First-principles data

[HSE06//r²SCAN+rVV10] Si(111)(2×2) + 10.4 F/nm², adsorbed on the bare adatom–rest-atom surface, removal of one surface atom as SiF2(g), 1.53 nm² cell (remark: not checked against measurements; a rebuilt layer, which a real surface needn't reach; an upper bound): lowest-energy removal cost among the sites examined, any ligands taken off the surface = 1.94 eV
[r²SCAN ΔSCF on r²SCAN+rVV10 geometries] bare Cu(111), surface Cu atom (bonded to 9 Cu, and to N of the adsorbate; 0.2 Å above the adsorbate-free surface's top heavy atom) beside intact adsorbed (3-dimethylaminopropyl)dimethylindium, coverage 1.14 per nm² (remark: its lab check passed, but had no case like this; partly dissociated, with a bond stretched by over 18%; at best metastable, as a reacted form is lower): BE(Cu 2p3/2) relative to the Fermi edge with single-line experimental calibration = 932.42 eV, ΔBE(Cu 2p3/2) vs. the substrate peak = -0.38 eV, initial-state contribution to the Cu 2p3/2 core-level shift relative to the substrate peak = -0.35 eV, Cu 2p3/2 final-state shift vs. the substrate line = -0.03 eV
[HSE06 on r²SCAN geometries] amorphous In-Zn oxide (In:Zn = 2:1), O atom (bonded to 3 In; 2.93 Å from the defect) at an O vacancy (charge 0; the missing O was bonded to 3 In and 1 Zn; nearest metals In at 1.2 Å, In at 2.2 Å, In at 2.4 Å, Zn at 2.6 Å and In at 3.6 Å) (remark: such values missed their lab check; a learned potential made the glass; it may ionize in a larger cell; the sign means little, as η is near 1): ¹⁷O C_Q = 5.51 MHz
[r²SCAN molecular dynamics] rearranged form of bare monoclinic HfO2(001), then modified (O replaced by 2 Cl: 5.7 per nm²), recoil ejection of HfCl from the surface, kick along the outward normal to the group HfCl as a whole, which has 2 Hf-O and 3 Hf-Cl bonds to the surface and whose Hf lies 2.26 Å below the highest atom, 1.06 nm² cell at 0 K, one trajectory after a recoil of 10.42 eV, the departing fragment being the kicked atoms with any ligands that hung on them, less any that have broken away (remark: may be off, as the trajectory didn't conserve energy well): fragment rise at 17.04 fs = 0.51 Å, fragment rise at 38.04 fs = 1.04 Å, fragment rise at 63.63 fs = 1.50 Å, fragment rise at 103.21 fs = 2.00 Å, fragment rise at 161.8 fs = 2.50 Å, fragment rise at 239.96 fs = 3.00 Å